LaPtGe2 (space group Cmcm)
functional: optB86b-vdW
density of states within about 0.4 eV of the Fermi level: 0.397 states/eV per atom

Mg4PdPtCu6 (space group R-3m), 2 + 2 superlattice
functional: r²SCAN
density of states within about 0.4 eV of the Fermi level: 0.309 states/eV per atom

Hf4Co2NiPt (space group Pm), superlattice period 1 + 1
functional: N12
density of states within about 0.4 eV of the Fermi level: 0.730 states/eV per atom

PtCu3 (space group I4/mmm)
functional: r²SCAN
density of states within about 0.4 eV of the Fermi level: 0.297 states/eV per atom

ZrTl3Cd3 (space group R3m), superlattice period 2 + 2
functional: r²SCAN-L
density of states within about 0.4 eV of the Fermi level: 0.430 states/eV per atom

Ti2Rh (space group I4/mmm)
functional: PBEsol+SOC
density of states within about 0.4 eV of the Fermi level: 0.664 states/eV per atom

W6SnPb (space group Pm-3), superlattice period 1 + 1
functional: optPBE-vdW
density of states within about 0.4 eV of the Fermi level: 0.576 states/eV per atom
shear modulus (Hill average): 88.40 GPa
Young's modulus (Hill average): 235.0 GPa
highest zone-centre vibration of the computed cell: 199.9 cm⁻¹
Poisson's ratio (Hill average): 0.329
longitudinal speed of sound in a polycrystal: 4.520 km/s

CoNiAlSi2 (space group P2/c), superlattice period 2 + 2
functional: r²SCAN
density of states within about 0.4 eV of the Fermi level: 0.207 states/eV per atom

TaRh (space group Pmma)
functional: WC
density of states within about 0.4 eV of the Fermi level: 0.910 states/eV per atom

Y2GaSn2 (space group Immm)
functional: HSE06
density of states within about 0.4 eV of the Fermi level: 0.416 states/eV per atom

Cd2TeSSe4 (space group C2/m), 1 + 1 superlattice
functional: HSE06
density of states within about 0.4 eV of the Fermi level: 0.070 states/eV per atom

Ca4Cu3Ag3Ga2 (space group R-3m), superlattice period 1 + 1
functional: r²SCAN+SOC
density of states within about 0.4 eV of the Fermi level: 0.471 states/eV per atom

Mo2RhCo (space group I4/mmm)
functional: HSE06
density of states within about 0.4 eV of the Fermi level: 0.437 states/eV per atom

TaNb2SiGe (space group Pmc21), superlattice period 4 + 4
functional: PBEsol
density of states within about 0.4 eV of the Fermi level: 0.549 states/eV per atom

L10 TaIr
functional: HSE06
density of states within about 0.4 eV of the Fermi level: 0.589 states/eV per atom

MnWP2 (space group P63/mmc)
functional: TASK
density of states within about 0.4 eV of the Fermi level: 0.382 states/eV per atom
spin polarisation near the Fermi level: -31.92 %
largest spin moment on one atom: 2.706 μB

IrIn4 (space group Fmmm)
functional: PBEsol
density of states within about 0.4 eV of the Fermi level: 0.580 states/eV per atom

ordered Zr0.5Ti0.5TaCo (space group Cmmm), superlattice period 1 + 1
functional: MGGAC
density of states within about 0.4 eV of the Fermi level: 1.028 states/eV per atom

SrNiRuSi2 (space group I-4m2)
functional: PBEsol
density of states within about 0.4 eV of the Fermi level: 0.446 states/eV per atom

Hf2TiN (space group Cmmm)
functional: HISS
density of states within about 0.4 eV of the Fermi level: 0.397 states/eV per atom

LaSc3P4 (space group Cmmm)
functional: BEEF-vdW
density of states within about 0.4 eV of the Fermi level: 0.141 states/eV per atom

ZrCuSi (space group Pnma)
functional: r²SCAN
density of states within about 0.4 eV of the Fermi level: 0.413 states/eV per atom

Ti3Ag3Pt2 (space group R-3m), superlattice period 1 + 1
functional: mBEEF
density of states within about 0.4 eV of the Fermi level: 1.005 states/eV per atom

Ta4Nb2Mo3W3 (space group R-3m), superlattice period 1 + 1
functional: rev-vdW-DF2
density of states within about 0.4 eV of the Fermi level: 0.752 states/eV per atom